First-principles data

- reaction Ru(cymene)(chd)* → Ru(cyclo[C(CH(CH3)2)CHCHC(CH2)CHCH])(chd)* + H* on Ru(0001), chd: 1,3-cyclohexadiene, cymene: p-cymene: optB88-vdW//rev-vdW-DF2 (remark: this method puts whole depositions too far uphill) energy change of the surface reaction, each species adsorbed on its own -2.61 eV
- the reaction Al(CH3)F* → Al(CH3)* + F* on W(110): optB88-vdW//rev-vdW-DF2 (remark: this method puts whole depositions too far uphill) energy change of the surface reaction, each species adsorbed on its own 0.25 eV
- α-cristobalite SiO₂(101) surface with a single-silanol density of 4.9 nm⁻², reaction O-Mo(NMe2)3* → O-MoH(NMe2)2* + MeN=CH2 (β-hydride elimination; following O-H* + Mo(NMe2)4 → O-Mo(NMe2)3* + HNMe2; the grafted Mo is bonded to one O of the surface), periodic surface cell, 1.63 nm²: rev-vdW-DF2//r2SCAN+rVV10 (remark: not checked against measurements) surface reaction energy excluding product desorption 0.46 eV
- the reaction Al(CH3)3* → Al(CH3)2* + CH3* on Mo(111): r2SCAN+rVV10//rev-vdW-DF2 (remark: this method puts whole depositions too far uphill) energy change of the surface reaction, each species adsorbed on its own 0.02 eV
- PFO* → PF* + O* on Rh(111): RPBE//rev-vdW-DF2 (remark: not checked against measurements) energy change of the surface reaction, each species adsorbed on its own 0.19 eV
- bare Cu(111), reaction HfCp2Me2 → C12H15Hf* + H* (by C-H scission; HfCp2Me2 = bis(cyclopentadienyl)dimethylhafnium), 0.88 nm² cell: optB88-vdW//r2SCAN+rVV10 (remark: not checked against measurements) E(adsorbed products) − E(separated reactants), with the surface annealed -0.34 eV
- clean Pt(111) surface, reaction RuCpEt(CO)2 → C9H9O2Ru* + H* (by C-H scission; RuCpEt(CO)2 = dicarbonyl(cyclopentadienyl)(ethyl)ruthenium), simulation cell cross-section 1.07 nm²: r2SCAN+rVV10 (remark: not checked against measurements; its electronic state is in doubt) ΔE, separated reactants → adsorbed products -2.66 eV
- BCl₂* → BCl* + Cl* on Ir(111): r2SCAN+rVV10//rev-vdW-DF2 (remark: not checked against measurements) energy change of the surface reaction, each species adsorbed on its own -0.86 eV